Simulation summary

According to PET-OMAD-S (machine-learned potential), AuLaPd₂ (P4/mmm, no. 123) has a mean atomic volume of 19.1 Å³ per atom.